Calculated properties

Indium incorporated on the germanium sublattice (In<sub>Ge</sub>) in Co<sub>2</sub>Ge (space group P4/nmm) (site fraction 1/8) was studied in PET-OMat-S (machine-learned potential), where its ΔE<sub>sub</sub> equals 1.2 eV.
Within PET-MAD-S 1.6 (machine-learned potential), a V<sub>2</sub>Mo<sub>2</sub>C<sub>3</sub>(001) slab (space group C2/m) (t<sub>film</sub> = 15.2 Å) is found to have a surface formation energy of 2.5 J/m2.
Ca2Pb4Se3S3 (space group Pmmm) was studied in r²SCAN-L (remark: doubtful: it includes the strain energy of another functional's geometry), where its enthalpy of formation equals -1.2 eV/atom.
Neutral calcium on the iodine site (Ca<sub>I</sub>) in KCa<sub>2</sub>O<sub>6</sub>I (space group R3) (40-atom simulation cell, with respect to the elemental phases) was studied in r²SCAN (remark: doubtful), where its formation enthalpy equals 2.6 eV.
Pd3InSn2 (space group Cmcm) was studied in GGA-PBEsol, where its electronic density of states near the Fermi level (within about 0.4 eV) equals 0.441 states/eV per atom.
Within OFR2, a GaO(100) slab (space group Immm) (t<sub>film</sub> = 9.8 Å) is found to have an electron affinity of 3.9 eV.
Within HSE, a Mg<sub>2</sub>PdSn<sub>2</sub>(001) slab (space group I4<sub>1</sub>/amd) (t<sub>film</sub> = 4.9 Å) (remark: doubtful) is found to have an electron work function of 4.0 eV.
a W<sub>2</sub>MoVO<sub>8</sub>(010) slab (space group Cmmm) (t<sub>film</sub> = 6.8 Å) was studied in WC (remark: doubtful), where its electron work function equals 5.4 eV.
Ba3SrZn8Al2Sn6 (space group Fmm2) was studied in r²SCAN, where its volume equals 24 Å³/atom.
The (11-20) surface of Ti4GaAlN2 (space group P-6m2) (7.4 Å film) was studied in BEEF-vdW (remark: doubtful: it includes the strain energy of another functional's geometry), where its surface formation energy equals 2.2 J/m2.
The (010) surface of PtSeTe (space group P21/m) (9.8 Å film) was studied in HSE12, where its calculated bandgap equals 0.0 eV.
TaNbSn4 (space group I422) was studied in r²SCAN, where its bulk modulus equals 107 GPa.